First-principles data

| Compound | Case | Theory | Remark | Segregation energy from the same defect in bulk TiSi2 (negative if bound) [eV] |
|---|---|---|---|---|
| diffusion of the pair of substitutional P and a vacancy on Si sites along the (131) twin boundary in C54 TiSi2 | with a the shortest axis and c the longest | DFT (PBEsol) | not checked against measurements | -1.31 |
| diffusion of the pair of substitutional B and a vacancy on Si sites along the coincidence interface of C54 TiSi2(001) with Si-terminated 3C-SiC(111) | matched at 3:7 surface cells, rotated by 10.7°, SiC strained by 1.6% and 1%, with a the shortest axis and c the longest | RPBE | the same calculation in r2SCAN missed its lab check; an idealized interface | -2.66 |
| diffusion of the interstitial N along the coincidence interface of C54 TiSi2(001) with Ru(0001) | matched at 1:3 surface cells, rotated by 29.9°, Ru strained by 2% and 1.4%, with a the shortest axis and c the longest | RPBE | the same calculation in r2SCAN missed its lab check; an idealized interface | -0.29 |